Computed values

monoclinic PtTa₂S₄Se₂ in C2/m, no. 12 by rVV10 (remark: without LO-TO splitting) => highest Γ-point phonon frequency 353 cm⁻¹
rhombohedral AuSn₂Sb in R-3m, no. 166, +1% biaxial strain in the (0001) plane by HSE => N(E) within ~0.2 eV of E_F 0.402 states/eV per atom, Fermi-surface average of v_F 10.72 10⁵ m/s, energy difference ΔE with respect to the unstrained lattice 0.961 meV per atom, ⟨σ_∥⟩ (tension positive) 0.565 GPa
trigonal InAl₅AsSb₅ in P3m1, no. 156, at 1.5 GPa by rev-vdW-DF2 => computed E_gap 0.54 eV
trigonal In₂AlP₃ in P-3m1, no. 164, -2% biaxial strain in the (0001) plane by CHGNet 0.3.0 (machine-learned potential) => atomic volume 19.6 Å³/atom
tetragonal MgZn₂SeTe₂ in I-4m2, no. 119 by r²SCAN => Γ-point frequency of the computational cell's topmost phonon branch 300.5 cm⁻¹
hexagonal SrAg₂Al₃ in P6/mmm, no. 191 by PET-MAD-S 1.6 (machine-learned potential) => atomic volume 20.4 Å³/atom
alpha-cristobalite germanium dioxide in P4₁2₁2, no. 92, +0.75% uniaxial strain along [100] by HSE => computed direct gap E_g,dir 5.542 eV [lab value: unstrained GeO2 (rutile, P42/mnm): optical gap 5.35 eV (direct-allowed transition)]
orthorhombic Nb₃Cu in Cmmm, no. 65, on the lattice of Nb3Pd by r2SCAN+rVV10 => N(E) within ~0.2 eV of E_F 0.840 states/eV per atom, Fermi-surface average of v_F 4.280 10⁵ m/s
monoclinic Hf₂GeS₄Se₂ in Cm, no. 8, -0.5% uniaxial strain along [010] by SevenNet-0+D3(BJ) (machine-learned potential) => lowest ω_opt(Γ) (< 0 if imaginary) 52.76 cm⁻¹
rhombohedral YCuOS in R-3m, no. 166 by SevenNet-l3i5 (machine-learned potential) => atomic volume 15.6 Å³/atom
orthorhombic B₆N₅Sb in Pmm2, no. 25 by HSE => computed E_gap 0.00 eV
orthorhombic Li₂In in Cmcm, no. 63 by HSE => enthalpy of formation -0.33 eV per atom
orthorhombic BaMgS₂ in Cmcm, no. 63 by SOGGA (remark: without LO-TO splitting) => highest Γ-point phonon frequency 410 cm⁻¹
SrMn2C2 in I4/mmm by PBEsol+DMFT => computed E_gap 0.00 eV
tetragonal Au₆LiAgZn₄ in I4/mmm, no. 139 by r²SCAN => calculated density 13.52 g/cc, mean nearest-neighbour distance 2.714 angstrom, average distance d_avg from Ag to the 12 nearest atoms 2.923 angstrom, average distance d_avg from Li to the 12 nearest atoms 2.923 angstrom
GaAl2P3 in Imm2, at 2 GPa by GFN1-xTB (tight binding) => atomic volume 21.2 Å³/atom
rhombohedral WRu₃C₄ in R3m, no. 160 by PBEsol+DMFT => computed E_gap 0.00 eV
trigonal CaV₂PdO₈ in P-3, no. 147 by PET-MAD-S 1.6 (machine-learned potential) => bulk modulus 47 GPa
monoclinic CaAs₂ in C2/m, no. 12 by rVV10 => N(E) within ~0.2 eV of E_F 0.270 states/eV per atom
Sc2ZnGeO6 in R-3 by HSE => computed E_gap 5.56 eV
monoclinic InHBr in C2/m, no. 12 by AM05 => computed direct gap E_g,dir 2.045 eV
MoPt2-type VPt2 in Immm, -2.25% biaxial strain in the (010) plane, other dimensions held by PET-OMAD-S (machine-learned potential) (remark: without LO-TO splitting) => highest Γ-point phonon frequency 263 cm⁻¹
orthorhombic PbGeSiN₄ in Imma, no. 74, on the lattice of SnGeSiN4 by M05 => computed direct gap E_g,dir 2.800 eV
orthorhombic WMoRhCu in Pmmm, no. 47, on the lattice of WMoRhPt by GGA-PBEsol => computed E_gap 0.00 eV
tetragonal Mo₂GeSi₃ in P4mm, no. 99 by HSE => computed E_gap 0.00 eV
tetragonal LaRuGe₃ in I4mm, no. 107 by DFT-LDA => atomic volume 19.0 Å³/atom
tetragonal MgCd₃S₄ in I-42m, no. 121 by AM05 => Γ-point frequency of the computational cell's topmost phonon branch 339.4 cm⁻¹
Mg2Zn2S3Te in Amm2, at 4 GPa by GGA-PBEsol (remark: without LO-TO splitting) => highest Γ-point phonon frequency 420 cm⁻¹
monoclinic PtMnSe₄ in P2/m, no. 10 by r2SCAN+rVV10 (remark: not the ground state; without LO-TO splitting) => highest Γ-point phonon frequency 274 cm⁻¹
WVGe2Si2 in Cm by HSE => N(E) within ~0.2 eV of E_F 0.277 states/eV per atom
MnAlPb in I4mm by DFT-LDA (remark: doubtful: it relaxed to a cell whose proportions differ from the given one's by over 8%; without LO-TO splitting) => highest Γ-point phonon frequency 246 cm⁻¹
trigonal AuIn₂SnBi in P3m1, no. 156 by rVV10 => N(E) within ~0.2 eV of E_F 0.521 states/eV per atom